Within PBEsol, the point defect Ta_Y in NiRuY2 (#123) (1 in 16) is found to have a density of states within about 0.4 eV of the Fermi energy of 0.506 states/eV per atom.